Relaxed structures from a DFT study of Ga on As's site near the interface of Al2O3 on cation-terminated In0.5Ga0.5As(001)

They can include metastable forms and reference structures, such as a clean host or a free molecule. Learned potentials proposed many of the starting structures, and made any amorphous part.

A periodic cell (Al116As95Ga57H4In56O196, charge -1, net moment 1 μB), relaxed in HSE06:
524
Lattice="11.849 11.7451 0 -11.849 11.7451 0 0.4268 0.5867 31.418" pbc="T T T"
In -5.331 5.643 0.025
In -5.335 17.39 0.029
Ga -2.761 3.135 0.078
O -3.986 10.579 0.126
O 7.865 10.581 0.127
In 0.507 11.848 0.086
In -11.344 11.852 0.078
Ga -2.764 14.877 0.075
Ga 2.676 3.319 0.239
Ga 2.679 15.06 0.24
In -0.427 6.616 0.273
In -0.429 18.363 0.273
In -5.707 11.802 0.458
In 6.143 11.801 0.462
Ga -8.915 9.172 0.843
Ga -2.881 9.269 0.839
Ga 8.969 9.271 0.84
Ga 2.934 9.167 0.852
As 4.4 4.752 1.524
As 4.404 16.496 1.52
As -1.586 16.458 1.649
As -1.584 4.715 1.653
As -4.196 13.552 1.655
As 7.658 13.551 1.655
As -4.308 7.459 1.759
As 1.556 7.472 1.824
As -10.148 13.42 1.83
As 1.705 13.417 1.833
As -4.307 19.206 1.759
As 1.557 19.224 1.815
As -1.295 10.772 1.874
As 10.557 10.776 1.87
As -7.41 10.634 2.013
As 4.443 10.63 2.018
In 0.063 3.229 3.115
In -5.908 15.018 3.078
In 0.06 14.97 3.109
In 5.948 15.02 3.075
Ga 3.117 6.091 3.201
Ga -2.815 12.112 3.224
Ga 9.041 12.113 3.226
Ga 3.115 17.842 3.186
Ga -2.94 6.077 3.257
In -5.833 8.97 3.283
In 6.02 8.967 3.29
In 0.097 9.12 3.311
Ga -2.941 17.82 3.253
In 0.104 20.873 3.306
Ga -8.825 12.102 3.407
Ga 3.027 12.098 3.41
As 1.699 4.638 4.636
As -4.202 10.543 4.625
As 7.659 10.542 4.625
As 1.701 16.387 4.618
As -1.518 1.851 4.71
As -4.308 4.629 4.697
As -7.501 7.608 4.726
As -1.529 7.585 4.681
As 4.356 7.603 4.737
As -7.37 13.56 4.723
As -1.522 13.594 4.705
As 4.488 13.56 4.715
As -4.314 16.375 4.694
As -1.517 19.328 4.666
As 1.699 10.546 4.794
As -10.155 10.559 4.798
In 0.119 6.14 6.124
Ga -2.875 9.086 6.142
Ga 8.995 9.082 6.131
In -5.797 12.001 6.131
In 6.062 12.002 6.125
In 0.118 17.876 6.112
In 0.061 0.337 6.171
Ga -2.9 3.234 6.202
Ga 3.056 3.232 6.177
In -5.862 6.144 6.155
In 5.994 6.142 6.173
Ga -8.809 9.091 6.238
Ga 3.048 9.089 6.246
In 0.054 12.065 6.153
Ga -2.909 14.976 6.192
Ga 3.056 14.983 6.153
As -1.498 4.706 7.626
As -4.27 7.636 7.603
As 7.623 7.627 7.596
As -7.417 10.578 7.637
As -1.522 10.563 7.61
As 4.455 10.576 7.63
As 10.336 10.564 7.612
As -4.247 13.476 7.645
As 1.685 13.519 7.602
As 7.611 13.475 7.648
As -1.498 16.439 7.614
As 4.407 16.434 7.639
As 1.664 19.344 7.646
As 1.675 1.785 7.651
As 4.399 4.692 7.653
As 1.669 7.603 7.656
In 0.098 3.273 9.15
Ga -2.884 6.176 9.068
Ga 3.057 6.162 9.134
In -5.853 9.088 9.107
In 0.068 9.104 9.095
In 6.047 9.091 9.084
Ga -8.802 12.045 9.1
Ga -2.874 12.013 9.108
Ga 8.992 12.019 9.115
Ga 3.051 12.052 9.066
In -5.841 14.965 9.104
In 0.077 14.952 9.096
In 6.01 14.961 9.101
Ga -2.862 17.907 9.078
Ga 3.043 17.885 9.107
In 0.061 20.833 9.091
As -4.231 4.703 10.549
As -1.55 7.635 10.547
As 4.475 7.616 10.534
As -10.192 10.564 10.545
As 1.689 10.587 10.502
As 1.643 4.793 10.647
As 7.627 10.548 10.573
As -4.264 10.556 10.566
As -7.455 13.523 10.572
As -1.492 13.466 10.578
As 4.418 13.497 10.561
As 10.359 13.495 10.581
As -4.227 16.447 10.55
As 1.659 16.44 10.564
As -1.505 19.349 10.576
As 4.421 19.332 10.573
Ga 2.99 9.033 11.933
Ga -2.863 3.242 12.024
Ga 3.035 3.276 12.028
Ga 8.958 9.046 12.043
Ga -2.912 9.074 12.029
In -5.819 12.075 12.02
In 6.057 12.057 12.028
Ga -2.856 14.977 12.008
Ga 3.027 14.963 12.003
Ga 3.005 20.801 11.975
In 6.033 6.15 12.067
In -5.803 6.15 12.073
In 0.097 11.973 12.059
In 11.94 12.019 12.073
In 0.089 17.895 12.076
In 0.003 6.287 12.171
As 4.413 10.515 13.321
As -7.454 10.526 13.36
As 1.657 1.829 13.49
As 4.452 4.651 13.517
As -1.543 10.491 13.498
As 10.319 10.505 13.497
As -4.213 13.549 13.484
As 1.657 13.537 13.484
As 7.628 13.558 13.492
As -1.482 16.394 13.54
As 4.413 16.402 13.481
As 1.665 19.392 13.546
As -1.509 4.653 13.56
As -4.2 7.584 13.58
Ga 1.819 7.67 13.551
As -4.202 19.329 13.58
Ga -8.774 12.029 14.77
Ga 3.065 11.962 14.755
Ga 3.058 6.138 14.947
In -0.107 8.826 14.945
In -5.863 9.146 14.88
In 5.958 9.13 14.884
Ga -2.856 12.034 14.888
Ga 8.986 12.042 14.906
Ga 3.053 17.865 14.937
In -5.848 14.936 15
In 5.947 14.919 14.995
In -0.036 20.755 15.048
In 0.098 3.248 15.1
Ga -2.857 6.043 15.098
In 0.087 14.952 15.079
Ga -2.827 17.811 15.069
As 1.543 10.616 16.145
As -10.257 10.714 16.223
As -4.397 10.762 16.308
As 7.445 10.752 16.302
As -7.322 13.226 16.339
As 4.496 13.194 16.331
As 4.533 7.548 16.416
As 4.497 19.322 16.369
As 1.806 4.676 16.507
As -1.465 13.329 16.484
As 10.37 13.362 16.487
As -4.189 16.283 16.538
As 7.596 16.267 16.536
As 1.765 16.437 16.482
As -1.499 7.41 16.711
As -1.449 19.197 16.668
Ga 2.888 9.034 17.389
Ga 2.894 20.804 17.408
Ga -3.107 9.096 17.498
Ga 8.767 9.116 17.5
Ga 3.079 14.642 17.632
Ga -8.767 14.64 17.655
In -5.451 6.447 17.794
In -5.408 18.194 17.811
In 0.406 0.514 18.013
In 0.453 12.209 17.981
Ga -2.959 14.558 18.002
Ga 8.857 14.571 18.005
O 1.539 7.973 18.167
O 1.538 19.74 18.163
In 0.506 6.163 18.278
In -5.753 12.139 18.279
In 6.097 12.129 18.271
In 0.494 17.933 18.283
O 7.428 8.148 18.419
O -4.496 8.162 18.394
O 1.639 2.101 18.619
O 1.629 13.857 18.585
O -3.992 13.237 18.929
O 7.849 13.236 18.933
H -2.229 3.718 19.028
O -7.493 15.068 18.966
O 4.344 15.072 18.951
H -2.19 15.434 19.034
O -9.012 10.014 19.094
O 2.824 10.017 19.074
O -3.087 10.145 19.123
O 8.77 10.171 19.123
O 3.404 6.01 19.526
O 3.394 17.762 19.518
Al 1.379 8.967 19.588
O -7.485 12.446 19.607
O 4.367 12.44 19.603
Al 1.379 20.724 19.594
O 5.75 10.245 19.672
O -6.103 10.256 19.686
O 0.747 4.622 19.773
Al 4.611 4.831 19.8
Al -4.619 9.295 19.76
Al 7.247 9.297 19.763
O 0.739 16.368 19.752
Al 4.596 16.576 19.794
O -5.748 17.566 19.801
O 6.083 17.572 19.79
O -0.311 9.342 19.851
O -0.187 11.769 19.91
O 11.662 11.769 19.937
O -0.312 21.089 19.852
Al 1.184 2.958 20.087
Al -1.635 10.63 20.114
Al 10.214 10.637 20.128
Al -7.786 10.79 20.145
Al 4.059 10.779 20.129
Al 1.177 14.702 20.064
O -0.023 6.966 20.478
O -0.032 18.706 20.466
Al -7.44 13.991 20.583
Al 4.403 13.989 20.576
Al -3.801 13.222 20.747
O -0.351 2.499 20.833
Al 8.041 13.222 20.75
O -0.345 14.242 20.834
O 2.31 8.322 20.948
O -5.539 13.95 20.907
O 6.304 13.954 20.907
Al 3.133 6.81 20.999
Al 3.126 18.555 20.997
O 2.299 20.064 20.953
O 2.634 2.934 21.105
O -2.24 12.232 21.106
O 9.601 12.235 21.119
O 2.626 14.68 21.086
Al 0.492 5.52 21.247
O -4.625 8.206 21.196
O 7.223 8.211 21.203
Al 0.488 17.258 21.234
Al -0.804 8.342 21.339
Al -0.807 20.084 21.337
Al -5.622 6.709 21.353
Al 6.233 6.709 21.361
O -2.223 9.536 21.408
O -7.056 15.766 21.389
O 4.782 15.767 21.38
O -2.228 21.275 21.406
O -3.243 14.839 21.502
O 8.601 14.841 21.503
Al -0.384 12.569 21.591
Al 11.455 12.581 21.616
O -8.633 10.627 21.799
O 3.22 10.628 21.79
Al -1.52 3.284 21.947
O -4.459 11.936 21.926
O 7.379 11.937 21.93
Al -1.516 15.024 21.949
Al -5.103 15.433 21.91
Al 6.743 15.434 21.91
O 2.156 5.665 21.999
O 4.588 6.928 21.988
O 2.149 17.404 21.987
O 4.582 18.673 21.983
O -0.856 4.91 22.234
O -7.502 12.94 22.178
O 4.338 12.949 22.175
O -0.855 16.653 22.225
Al 3.105 4.087 22.441
O -10.572 12.672 22.387
O 1.277 12.672 22.38
Al 3.1 15.827 22.432
O -4.877 17.183 22.358
O 6.964 17.184 22.354
O -1.92 7.392 22.47
Al -3.32 8.551 22.488
O 0.379 9.044 22.526
Al 2.194 9.254 22.462
O -1.919 19.133 22.471
Al -3.32 20.294 22.492
O 0.373 20.788 22.527
Al 2.188 20.998 22.466
Al -5.821 12.839 22.608
Al 6.019 12.843 22.609
Al -2.821 11.49 22.794
Al 9.017 11.494 22.802
Al -8.944 12.117 22.814
Al 2.903 12.114 22.812
O -0.938 11.437 22.999
O 10.903 11.435 23.012
O -0.81 2.333 23.267
O -0.807 14.092 23.278
O -5.279 14.44 23.357
O 6.562 14.443 23.358
Al -1.534 6.031 23.486
Al -1.527 17.77 23.483
O 1.639 3.749 23.612
O 2.919 8.105 23.627
O 1.643 15.49 23.609
O 2.916 19.846 23.627
O 4.188 4.763 23.699
O -3.26 9.961 23.657
O 8.585 9.96 23.659
O 4.187 16.506 23.693
Al 1.062 2.066 23.784
Al 3.838 6.566 23.794
O -4.214 7.69 23.832
Al -0.004 10.225 23.804
Al 1.055 13.809 23.779
Al 3.84 18.309 23.793
O -4.213 19.431 23.836
Al -0.009 21.966 23.808
Al -4.532 5.988 24.037
O -2.955 12.894 23.954
O 8.883 12.899 23.958
Al -4.517 17.727 24.037
O 1.826 10.331 24.059
O 1.821 22.071 24.064
O -2.863 5.183 24.245
O -2.854 16.922 24.247
O -0.066 6.362 24.441
O -5.63 12.207 24.379
O 6.21 12.211 24.381
O -9.021 13.033 24.357
O 2.827 13.027 24.357
O -0.064 18.102 24.442
Al -4.46 13.514 24.585
Al 7.378 13.519 24.59
Al 1.214 5.111 24.724
O 5.296 6.813 24.745
Al 1.218 16.851 24.724
O 5.303 18.561 24.737
Al -1.506 13.441 24.919
Al 10.34 13.439 24.915
Al -3.641 8.947 25.087
Al 8.207 8.945 25.091
Al 2.431 8.979 25.085
Al 2.429 20.719 25.087
O 0.271 1.464 25.236
O 2.656 5.946 25.248
O -0.79 9.567 25.231
O 0.272 13.204 25.236
Al -6.781 16.436 25.245
Al 5.064 16.421 25.24
O -5.017 16.546 25.247
O 6.826 16.542 25.243
O 2.66 17.687 25.248
O -0.792 21.306 25.235
O -5.464 9.557 25.397
O 6.385 9.556 25.397
O -2.342 7.577 25.55
O -2.344 19.319 25.554
Al -3.288 4.151 25.72
Al -0.418 7.776 25.699
Al -3.284 15.894 25.725
Al -0.419 19.516 25.701
O -1.585 3.37 25.802
O -1.581 15.115 25.812
Al -6.423 8.168 25.889
Al 5.424 8.168 25.891
Al -5.728 11.241 25.864
Al 6.117 11.239 25.863
Al -8.122 13.232 25.878
Al 3.724 13.223 25.877
O -3.975 14.267 26.041
O 7.868 14.27 26.046
O -7.205 14.804 25.967
O 4.644 14.794 25.965
O 1.275 8.32 26.206
O 3.754 8.768 26.209
O 1.274 20.06 26.208
O 3.755 20.51 26.207
O 1.058 4.318 26.31
O -2.066 12.26 26.299
O 9.782 12.258 26.295
O 1.063 16.059 26.311
O -7.229 11.84 26.542
O 4.617 11.833 26.545
O -3.223 9.712 26.678
O 8.624 9.712 26.681
Al -1.53 10.517 26.688
Al 10.318 10.515 26.689
Al 0.773 1.06 26.836
Al 0.775 12.802 26.836
O 4.548 5.383 26.908
O 4.551 17.121 26.904
Al 2.641 5.12 27.011
Al 2.644 16.862 27.013
Al -0.398 3.673 27.097
O -0.686 6.58 27.053
Al -2.449 6.668 27.052
O -5.256 7.484 27.082
O 6.59 7.489 27.087
O 0.282 11.186 27.06
O -9.423 13.246 27.118
O 2.427 13.243 27.12
Al -0.392 15.416 27.102
O -0.686 18.32 27.055
Al -2.449 18.411 27.057
O 0.281 22.933 27.058
O -4.862 12.064 27.221
O 6.985 12.064 27.218
O -3.118 5.068 27.254
O -3.122 16.814 27.259
Al -3.36 13.057 27.385
Al 8.489 13.053 27.381
Al 2.63 8.106 27.587
Al 2.631 19.849 27.587
Al -6.982 15.435 27.733
Al 4.871 15.428 27.731
O -0.264 2.075 27.876
O -0.261 13.817 27.88
O 1.945 6.467 27.978
Al -4.19 8.857 28.02
Al 7.657 8.857 28.023
O 1.947 18.209 27.979
Al 5.611 6.355 28.131
Al 5.615 18.095 28.125
O 3.118 3.827 28.204
O -0.996 9.466 28.202
O 3.123 15.569 28.206
O -0.996 21.212 28.204
Al 0.287 6.218 28.445
O 4.189 7.582 28.406
O -5.758 9.714 28.439
O 6.09 9.721 28.444
Al -6.404 12.146 28.352
Al 5.444 12.137 28.354
Al 0.288 17.961 28.448
O 4.19 19.321 28.401
O -2.963 7.484 28.461
O -6.917 13.868 28.472
O 4.934 13.861 28.471
O -3.121 14.447 28.525
O 8.75 14.445 28.524
O -5.588 16.393 28.484
O 6.268 16.385 28.478
O -2.963 19.23 28.463
Al 0.404 10.41 28.604
Al 0.403 22.16 28.604
O -0.072 4.506 28.688
O 1.998 9.537 28.679
Al -3.852 15.999 28.724
Al 8.006 15.995 28.721
O -0.068 16.249 28.692
O 1.997 21.283 28.675
Al -8.746 13.717 28.752
Al 3.105 13.714 28.754
O -2.578 12.101 28.858
O 9.267 12.096 28.853
O -8.107 11.92 29.135
O 3.742 11.917 29.14
Al 10.643 13.122 29.244
Al -1.193 13.111 29.251
Al -1.834 8.492 29.447
Al -6.628 8.576 29.42
Al 5.22 8.58 29.424
Al -1.834 20.238 29.448
O -3.374 9.536 29.489
O 8.473 9.534 29.493
O -0.379 7.204 29.676
Al -8.79 10.49 29.748
O -0.036 11.75 29.729
O -0.379 18.949 29.676
O -0.043 23.504 29.724
O -5.654 7.121 29.752
O 6.194 7.127 29.756
Al 3.058 10.488 29.755
Al -3.76 11.184 29.779
Al 8.088 11.182 29.78
O -5.317 12.047 29.835
O 6.533 12.049 29.837
O 1.739 2.135 29.913
O 1.74 13.876 29.915
Al 0.657 3.539 30.02
Al 0.659 15.281 30.024
O -3.532 4.767 30.442
O -3.536 16.515 30.444
O -0.945 2.679 30.555
O -7.643 9.393 30.572
O 4.206 9.393 30.579
O -0.945 14.421 30.555
H -7.703 15.003 30.686
H 4.149 14.996 30.688
O 1.503 4.646 31.071
O 1.506 16.387 31.074
O -1.401 8.798 31.176
O -9.676 10.789 31.233
O 2.174 10.784 31.242
O -1.401 20.545 31.177
